First-principles data

crystal; symmetry; system; functional; remark; result
SrAu₂Zn₂; #129; -; r2SCAN; -; formation energy from the elements -0.55 eV per atom
Zr₈Co₄SnSb₃; #8; -; PET-OMat-S (machine-learned potential); -; compression modulus 112 GPa
Pb₂Cd₂SnSe₅; #2; P-1 order with 60% unlike pairs; SG4; doubtful: it includes the strain energy of another functional's geometry; formation energy from the elements -0.47 eV per atom
In₃Ga₃P₅As; #156; -; WC; -; orientationally averaged effective hole mass (harmonic average) 0.127 m0
Sr₂Ti₂Bi₂OF₂; #139; -; LDA; -; theoretical band gap E_g 0.00 eV
Mg₃BeN₂O; #123; -; PBEsol; -; theoretical band gap E_g 1.21 eV
Mn₆FeGaN₂; #225; -; rMS-RPBEl; -; "DOS near E_F (about ±0.2 eV) 0.819 states/eV per atom; spin polarization P close to the Fermi level -19.23 %; largest atomic spin magnetic moment 3.172 μB"
In₄Al₂SbAs₅; #156; -; LDA; -; theoretical band gap E_g 0.00 eV
Sr₂BaAsPO₈; #160; -; PBEsol; -; formation energy from the elements -2.61 eV per atom
ordered IrGa₀.₂Al₀.₈; #123; +4.5% shear strain between [110] and [001]; HSE12s; -; theoretical band gap E_g 0.00 eV
Ag₂CrGaO₄; #12; -; vdW-DF2; doubtful: it includes the strain energy of another functional's geometry; formation energy from the elements -1.47 eV per atom
PdAg₃Au₃In₅; #156; -; r2SCAN; doubtful: the k-mesh, or the interpolation on it, may be too coarse; "a 5.602 Å; lattice constant c 9.578 Å"
Mg₆Si₂NF; #225; -0.8% biaxial strain in the (111) plane; BLYP; -; "E(ε) − E(0) 0.938 meV/atom; ⟨σ_∥⟩ (tension positive) -1.101 GPa"
ReAu₃Cu; #15; -3% biaxial strain in the (100) plane; MACE-MPA-0 (machine-learned potential); doubtful: the cells may differ in a second way, such as a distortion that only some of them made, so their differences needn't come from the stated change; volume 16.1 Å³ per atom
ZrTa3Si2C6; P3m1; -; PBEsol; -; DOS near E_F (about ±0.4 eV) 0.275 states/eV per atom
Cu₄AgGa; #65; -; MACE-MPA-0 (machine-learned potential); -; formation energy from the elements 0.01 eV per atom
Ag₄InSn₂Sb; #139; -; r2SCAN+rVV10; -; theoretical band gap E_g 0.00 eV
B19 TiPd; -; +0.5% uniaxial strain along [001]; HSE06; -; "DOS near E_F (about ±0.2 eV) 0.773 states/eV per atom; average v_F 3.887 10⁵ m/s; E(ε) − E(0) 0.186 meV/atom; stress along the uniaxial loading direction (positive for tension) 0.934 GPa"
CaPt₂AlGa; #129; on the lattice of CaPt2AlSi; r2SCAN; -; DOS near E_F (about ±0.2 eV) 0.443 states/eV per atom
Mn₃Co₄Ni₅; #25; -; PBEsol; -; net magnetization 1.00 Bohr magnetons per atom
Ge₃Sc₂Se₃Te₃; #160; -; TM; -; DOS near E_F (about ±0.4 eV) 0.208 states/eV per atom
Mn₄Pt₅; #139; -; PBEsol; -; net magnetization 1.80 Bohr magnetons per atom
ordered YSc₀.₅Al₀.₅N₂; #47; -; r2SCAN+rVV10; doubtful; m_e* 0.28 m0
MgIn₂SiN₄; #121; +2.4% biaxial strain in the (001) plane, other dimensions held; HSE12; -; theoretical smallest direct gap 2.801 eV